Task: estimate the PET-MAD-S 1.6 (machine-learned potential) result for Vac_Mo[0] in trigonal titanium niobium molybdenum nitride Ti2NbMoN4 (P-3m1) (supercell size: 32 atoms, reference: pure elements).
Answer: formation energy 2.62 eV

Task: estimate the PET-OMAD-S (machine-learned potential) result for orthorhombic B4AlSb2As3 (Imm2).
Answer: compression modulus 100 GPa

Task: estimate the vdW-DF2 result for a 2D sheet of hexagonal TiSSe (P63mc) (2-layer-thick film).
Answer: electron work function 5.62 eV

Q: What does PW91 give for Al_Co (site 4 of 4) in tetragonal Ti2TaCo9 intermetallic (P4/mmm) (dopant: Al, 11.1%)?
A: The electronic DOS in a window of about ±0.4 eV centered on the Fermi energy is 1.020 states/eV per atom.

Task: estimate the GGA-PBEsol result for orthorhombic Sn2Si2CGe3 (Pmm2).
Answer: electronic DOS in a window of about ±0.4 eV centered on the Fermi energy 0.148 states/eV per atom

Q: What does RPBE give for the (100) surface of MoFeAl (I4mm) (4.2 Å film) (remark: doubtful: it includes the strain energy of another functional's geometry)?
A: The γ_surf is 2.51 J/m^2.

Q: What does revPBE give for monoclinic GeSiN2O(100) (P21) (slab thickness = 14.5 Å)?
A: The computed minimum direct band gap is 3.091 eV.

Q: What does r²SCAN give for cubic actinium hydride AcH2 (Fm-3m)?
A: The electronic DOS in a window of about ±0.2 eV centered on the Fermi energy is 0.288 states/eV per atom and the mean magnitude of the group velocity on the Fermi surface is 5.969 10⁵ m/s.